Crystal; Case; Functional; Remark; Initial-state chemical shift of the O 1s binding energy from its mean in the defect-free film [eV]; Initial-state chemical shift of the O 1s XPS binding energy from the same atom's defect-free value [eV]
InGaZnO₄ (amorphous); "O atom (bonded to 3 In and 1 Zn; 3.52 Å from the defect) at interstitial H (charge -1; as a hydroxyl; nearest metals Zn at 2.6 Å, Zn at 2.7 Å, In at 2.7 Å, Ga at 3.1 Å and Ga at 3.3 Å)"; DFT-r2SCAN; "not checked against measurements; a learned potential made the glass; metals trap two of the electrons, and in HSE06 such forms are almost never as stable as charge +1; includes a lasting rearrangement of the glass; without the cell's charged background, about 0.2 eV higher per unit of positive charge; with the core hole its sign may differ"; 0.31; 0.05